Calculated properties

Ti4Si3Ge (space group Cmmm) | hybrid DFT (HSE06) | formation energy from the elements: -0.55 eV atom⁻¹
Cr3Si-type PtV3, +1.5% strain applied along the [110] axis | r2SCAN+SOC | mean density of states in a window of roughly ±0.2 eV centred on EF: 1.312 states/eV per atom | E_strained − E_unstrained: 2.490 meV/atom | tension-positive uniaxial stress: 3.915 GPa
TeP2O6F2 (space group P-3), -1% biaxial strain in the (0001) plane | rVV10 | E_strained − E_unstrained: 0.442 meV/atom | direction-averaged in-plane stress σip (positive for tension): -0.495 GPa
BiRuTa (space group No. 216) | RPA@r2SCAN | formation energy from the elements: -0.08 eV atom⁻¹